Simulation summary

KPtO3 (R-3)
functional: r²SCAN
d ln M/d ln V: 0.03
hydrostatic bulk modulus: 75.5 GPa

Ag3Cr(NH3)6(CN)6·2H2O (No. 2)
functional: r2SCAN+rVV10
average atomic basin volume of silver from Bader analysis: 24.0 Å3
average atomic basin volume of chromium from Bader analysis: 8.3 Å3
average atomic basin volume of carbon from Bader analysis: 12.9 Å3
average atomic basin volume of oxygen from Bader analysis: 17.2 Å3
average atomic basin volume of nitrogen from Bader analysis: 16.9 Å3
average atomic basin volume of hydrogen from Bader analysis: 3.0 Å3

Cs2ScTe3 (No. 63)
functional: r2SCAN+rVV10
E_f: -1.3 eV/atom

HfMnRu2 (No. 123)
functional: r²SCAN
net magnetization: 0.9 μB per atom